First-principles data

r2SCAN+rVV10 run on Bi2AsSe in R-3m, (01-12) surface finished: surface energy = 0.3 J/m2
DFT-r2SCAN run on Fe6AlGe(001) in #123 finished: surface energy = 1.9 J/m2
r2SCAN+rVV10 run on Cu3InTe4(101) in #115 finished: surface energy = 0.5 J/m2
DFT-r2SCAN run on Sr2Rh2Al(100) in #15 finished: surface energy = 0.8 J/m2